Simulation summary

formula	space group	case	theory	⟨d(Si–N)⟩ over 4 N neighbors of the defect Si [Å]
wurtzite AlN	P63mc	Si on Al's site next to Y on Al's site, charge +1, C1 symmetry	HSE06 at r²SCAN's lattice	1.765